ZnIn$_2$GeO$_6$ (space group No. 146) by DFT (r2SCAN) (remark: signs depend on the cell's orientation) → piezoelectric stress coefficient (e11) -0.28 C/m², piezoelectric stress coefficient (e14) 0.19 C/m², piezoelectric stress coefficient (e15) -0.55 C/m², piezoelectric stress coefficient (e22) -0.13 C/m², piezoelectric stress coefficient (e31) -1.76 C/m², piezoelectric stress coefficient (e33) -2.79 C/m²
lithium titanium pyrophosphate (space group No. 4) by r²SCAN+U and HSE06 (remark: signs depend on the cell's orientation) → piezoelectric stress coefficient (e14) 0.03 C/m², piezoelectric stress coefficient (e16) 0.09 C/m², piezoelectric stress coefficient (e21) 0.35 C/m², piezoelectric stress coefficient (e22) 0.16 C/m², piezoelectric stress coefficient (e23) 0.40 C/m², piezoelectric stress coefficient (e25) 0.00 C/m²
Ag$_3$Ge$_5$P$_6$ (space group No. 217) by DFT (r2SCAN) (remark: signs depend on the cell's orientation) → piezoelectric stress coefficient (e14) -0.12 C/m²
Ge$_2$P$_2$S$_6$ (space group No. 7) by r²SCAN+rVV10 and r²SCAN (remark: signs depend on the cell's orientation) → piezoelectric stress coefficient (e11) -0.85 C/m², piezoelectric stress coefficient (e12) -0.20 C/m², piezoelectric stress coefficient (e13) -0.32 C/m², piezoelectric stress coefficient (e15) -0.29 C/m², piezoelectric stress coefficient (e24) -0.06 C/m², piezoelectric stress coefficient (e26) -0.22 C/m²
BeO (space group F-43m) by DFT (r2SCAN) (remark: signs depend on the cell's orientation) → piezoelectric stress coefficient (e14) -0.05 C/m²
ordered Ga$_{0.25}$Al$_{0.75}$N (space group No. 215) by DFT (r2SCAN) (remark: signs depend on the cell's orientation) → piezoelectric stress coefficient (e14) 0.46 C/m²
ABW-type RbAlSiO$_4$ by DFT (r2SCAN) (remark: signs depend on the cell's orientation) → piezoelectric stress coefficient (e15) 0.24 C/m², piezoelectric stress coefficient (e24) 0.19 C/m², piezoelectric stress coefficient (e31) 0.00 C/m², piezoelectric stress coefficient (e32) 0.01 C/m², piezoelectric stress coefficient (e33) -0.35 C/m²
AgZnGaS$_3$ (space group No. 8) by DFT (r2SCAN) (remark: signs depend on the cell's orientation) → piezoelectric stress coefficient (e11) -0.20 C/m², piezoelectric stress coefficient (e12) 0.03 C/m², piezoelectric stress coefficient (e13) 0.19 C/m², piezoelectric stress coefficient (e15) 0.10 C/m², piezoelectric stress coefficient (e24) -0.08 C/m², piezoelectric stress coefficient (e26) 0.01 C/m²
chalcopyrite zinc tin phosphide (space group No. 122) by DFT (r2SCAN) (remark: signs depend on the cell's orientation) → piezoelectric stress coefficient (e14) -0.03 C/m², piezoelectric stress coefficient (e36) -0.01 C/m²
Sr$_2$BiGaS$_5$ (space group No. 36) by r²SCAN+rVV10 and r²SCAN (remark: signs depend on the cell's orientation) → piezoelectric stress coefficient (e15) 0.33 C/m², piezoelectric stress coefficient (e24) 0.05 C/m², piezoelectric stress coefficient (e31) 0.07 C/m², piezoelectric stress coefficient (e32) 0.33 C/m², piezoelectric stress coefficient (e33) -0.16 C/m²
MgHfV$_2$O$_6$ (space group No. 1) by r²SCAN+U and HSE06 (remark: signs depend on the cell's orientation) → piezoelectric stress coefficient (e11) -0.15 C/m², piezoelectric stress coefficient (e12) 0.04 C/m², piezoelectric stress coefficient (e13) 0.12 C/m², piezoelectric stress coefficient (e14) 0.42 C/m², piezoelectric stress coefficient (e15) 0.25 C/m², piezoelectric stress coefficient (e16) 0.23 C/m²
ordered Cd$_{0.25}$Zn$_{0.75}$Se (space group No. 115) by r²SCAN+rVV10 and r²SCAN (remark: signs depend on the cell's orientation) → piezoelectric stress coefficient (e15) -0.13 C/m², piezoelectric stress coefficient (e31) -0.08 C/m²
CaLa$_4$Si$_3$O$_{13}$ (space group No. 173) by DFT (r2SCAN) (remark: signs depend on the cell's orientation) → piezoelectric stress coefficient (e14) -0.55 C/m², piezoelectric stress coefficient (e15) -0.09 C/m², piezoelectric stress coefficient (e31) -0.29 C/m², piezoelectric stress coefficient (e33) -0.34 C/m²
RbB5O6(OH)4·2H2O (space group Aea2) by r²SCAN+rVV10 and r²SCAN (remark: signs depend on the cell's orientation) → piezoelectric stress coefficient (e15) -0.01 C/m², piezoelectric stress coefficient (e24) -0.10 C/m², piezoelectric stress coefficient (e31) 0.01 C/m², piezoelectric stress coefficient (e32) -0.04 C/m², piezoelectric stress coefficient (e33) 0.10 C/m²
RbCu$_2$TaSe$_4$ (space group No. 40) by r²SCAN+rVV10 and r²SCAN (remark: signs depend on the cell's orientation) → piezoelectric stress coefficient (e15) 0.18 C/m², piezoelectric stress coefficient (e24) 0.02 C/m², piezoelectric stress coefficient (e31) 0.04 C/m², piezoelectric stress coefficient (e32) 0.00 C/m², piezoelectric stress coefficient (e33) 0.08 C/m²
ZnNiFeF$_6$ (space group No. 102) by r²SCAN+U and HSE06 (remark: signs depend on the cell's orientation) → piezoelectric stress coefficient (e15) 0.00 C/m², piezoelectric stress coefficient (e31) -0.01 C/m², piezoelectric stress coefficient (e33) 0.00 C/m²